Simulation summary

DFT-PBE gives MnCoC₂O₆ (#148) (-2.25% biaxial strain in the (0001) plane, other dimensions held) a highest spin magnetic moment among all atomic sites of 4.432 μB, an energy difference ΔE with respect to the unstrained lattice of 10.85 meV per atom and an average of the two in-plane principal stresses (tension taken as positive) of -7.495 GPa. HSEsol predicts that In₃GaS₆ (#146) (+1.5% biaxial strain in the (0001) plane) has a computed smallest direct gap of 1.320 eV. PBE+U predicts that Li8WO6 (R-3) (remark: doubtful) has a DOS near EF (about ±0.4 eV) of 0.448 states/eV per atom. DFT (r2SCAN) predicts that Mg₂CdZnO₄ (#99) has a computed smallest direct gap of 2.818 eV.